Cs2TlRhF6 (Fm-3m) by r2SCAN shifted to the HSE06 gap -> direct-transition absorption onset at α = 10 × 10⁴ cm⁻¹ 5.60 eV, α$_{dir}$(589 nm) 0.00 per μm, ideal PCE at 0.5 μm absorber thickness (direct transitions only) 0.0 %
Rb$_2$NaIrH$_6$ (Fm$\bar{3}$m) by r2SCAN shifted to the HSE06 gap -> direct-transition absorption onset at α = 10 × 10⁴ cm⁻¹ 4.87 eV, α$_{dir}$(589 nm) 0.00 per μm, ideal PCE at 0.5 μm absorber thickness (direct transitions only) 0.0 %
Na$_3$PuV$_2$Se$_6$ (C2/m) by r2SCAN shifted to the HSE06 gap -> direct-transition absorption onset at α = 10 × 10⁴ cm⁻¹ 1.15 eV, α$_{dir}$(589 nm) 34 per μm, ideal PCE at 0.5 μm absorber thickness (direct transitions only) 29.7 %
Cs$_2$LiSbBr$_6$ (Fm$\bar{3}$m) by r2SCAN+rVV10 shifted to the HSE06 gap -> direct-transition absorption onset at α = 10 × 10⁴ cm⁻¹ 3.51 eV, α$_{dir}$(589 nm) 0.00 per μm, ideal PCE at 0.5 μm absorber thickness (direct transitions only) 1.2 %
rock-salt MgS (Fm$\bar{3}$m) by r2SCAN shifted to the HSE06 gap -> direct-transition absorption onset at α = 10 × 10⁴ cm⁻¹ 5.42 eV, α$_{dir}$(589 nm) 0.00 per μm, ideal PCE at 0.5 μm absorber thickness (direct transitions only) 0.0 %
Na$_6$FeBr$_6$Cl$_2$ (Fm$\bar{3}$m) by r2SCAN+U+rVV10 shifted to the HSE06 gap -> direct-transition absorption onset at α = 10 × 10⁴ cm⁻¹ 5.20 eV, α$_{dir}$(589 nm) 0.00 per μm, ideal PCE at 0.5 μm absorber thickness (direct transitions only) 0.0 %
K6CaCl8 (Fm-3m) by r2SCAN+rVV10 shifted to the HSE06 gap -> direct-transition absorption onset at α = 10 × 10⁴ cm⁻¹ 7.41 eV, α$_{dir}$(589 nm) 0.00 per μm, ideal PCE at 0.5 μm absorber thickness (direct transitions only) 0.0 %
K$_4$Ru$_2$OBr$_{10}$ (I4/mmm) by r2SCAN+rVV10 shifted to the HSE06 gap -> direct-transition absorption onset at α = 10 × 10⁴ cm⁻¹ 1.70 eV, ideal PCE at 0.5 μm absorber thickness (direct transitions only) 25.5 %